formula, space group, functional, result
monoclinic ReRb2I2Cl4, C2/m, r²SCAN+rVV10, "sizes of spin moments (with spin-orbit coupling, Re) 1.77 μB"
orthorhombic GaSbS3, Pnma, r²SCAN+rVV10, volume 22.7 Å³/atom
calcium-ferrite-type Co2CaO4, -, r²SCAN+U, formation energy -1.84 eV/atom
orthorhombic CuLaBaS3, Cmcm, r²SCAN+rVV10, gap slope with pressure -13.9 meV/GPa; calculated gap slope with log volume 0.73 eV; calculated least direct gap slope with log volume -0.14 eV; hydrostatic bulk modulus 52.8 GPa